Simulation summary

According to LC-ωPBE-D3(BJ)/SMD//B3LYP-D4 with no outer waters, the aqueous conversion of [Ti(C3H4O3)(OH)2(H2O)2] (distorted octahedral, singlet, ligand bound by 1 alcohol O and 1 carboxyl O) to [Ti(C3H4O3)(OH)2(H2O)] (trigonal bipyramidal, singlet, ligand bound by 1 alcohol O and 1 carboxyl O) (balanced by liquid water; ligand, in any protonation state: L-lactate) (remark: not checked against measurements) has a standard Gibbs energy change at 25 °C of 2.5 kJ/mol.